Calculated properties

We ran RPBE//r2SCAN+rVV10 on the reaction Si3H8(g) → SiH(SiH3)2* + H* (dissociative adsorption) at the two atoms of one dimer (bare Si and bare Si) on clean Si(001)-(2×1) (in-plane supercell area 2.36 nm²) (remark: r2SCAN+rVV10 missed its lab check on barriers) and found that its activation energy from the adsorbed state is 0.07 eV, its ETS relative to separated reactants is 0.25 eV, its reverse reaction barrier is 1.87 eV and its maximum uphill energy along the reaction pathway, from any state to any later one is 0.25 eV.
We ran GGA-PBEsol on wurtzite Al0.83Sc0.17N with 8.33% La on the cation sublattice (relaxed lattice parameters and positions (zero stress), one Al36Sc8La4N48 SQS, no configurational averaging) and found that its ε11^S (static, ⊥ c) is 10.93 and its c-axis static dielectric constant, strain-clamped is 14.35.